PET-MAD-S 1.6 (machine-learned potential) predicts that magnesium germanium nitride (MgGeN2) in R3m, no. 160 has an atomic volume of 12 Å³/atom. DFT (LDA) predicts that the (100) surface plane of lanthanum nickel phosphide (LaNi2P2) in I4/mmm, no. 139 (film thickness 4.0 Å) (remark: doubtful: it includes the strain energy of another functional's geometry) has an E_surf of 1.6 J m-2. rVV10 predicts that a neutral Se vacancy (next to 1 Ge and 2 Sn) in SnGeSe2 in Pmc21 (32-atom cell) has a mean radial displacement of the defect's first coordination shell (positive outward) of -0.402 Å and a greatest distance moved by any host atom of 0.430 Å. PET-OMat-S (machine-learned potential) gives the (100) surface of Ag2NiSn in P4/nmm (4.2 Å film) an E_surf of 0.8 J m-2. DFT-PBEsol predicts that the neutral V(P) defect in calcium nickel zinc phosphide (CaNiZnP2) in I-4m2, no. 119 (supercell of 25 atoms) has an electronic DOS in a window of about ±0.4 eV centered on the Fermi energy of 0.385 states/eV per atom. r2SCAN+D3(BJ) predicts that an isolated sheet of indium gallium selenide (In5GaSe6) in Cm, no. 8 (N = 2 layers) (remark: doubtful) has an electron affinity of 4.3 eV. Experimentally, Fe0.5Co0.5 (alloy) has an ordered moment of 2.9 μB (for Fe, neutron diffraction). DFT-PBEsol gives intermetallic CoFe in Cmmm, no. 65 an electronic DOS in a window of about ±0.2 eV centered on the Fermi energy of 0.856 states/eV per atom, a spin polarization near the Fermi level of -63.66 % and a largest atomic spin magnetic moment of 2.598 Bohr magnetons. DFT (r2SCAN) gives ordered CdS0.5Se0.5(10-10) in P63mc, no. 186 (film thickness 11.0 Å) an ionization energy of 5.8 eV. DFT (r2SCAN) gives WV3O8 in Pmm2 an E_f of -2.4 eV atom⁻¹. DFT-PBEsol gives intermetallic MoRu2Al in Fm-3m, no. 225 (remark: without LO-TO splitting) an ω_max(Γ) of 320 cm^-1. DFT-PBE gives hafnium zirconium nitride (HfZr5N6) in C2/m, no. 12 an atomic volume of 12 Å³/atom. DFT (LDA) gives an isolated sheet of titanium iridium bromide (TiIrBr6) in C2, no. 5 (1L) (remark: doubtful: it includes the strain energy of another functional's geometry) an E_f of -1.0 eV atom⁻¹. rev-vdW-DF2 predicts that an isolated sheet of aluminum monoselenide (AlSe) in C2/m, no. 12 (N = 5 layers) has a conduction-band effective mass of 0.46 mₑ. DFT-PBE gives rhenium molybdenum oxide (ReMoO6) in P4/mmm, no. 123 an electronic DOS in a window of about ±0.4 eV centered on the Fermi energy of 0.164 states/eV per atom. HSE06@PBE gives a sheet of In2TeSe in Cm (1 layer) an electron affinity of 4.0 eV. DFT (LDA) gives an isolated sheet of GeCrTe3 in R-3, no. 148 (N = 2 layers) a largest atomic spin magnetic moment of 3.420 Bohr magnetons.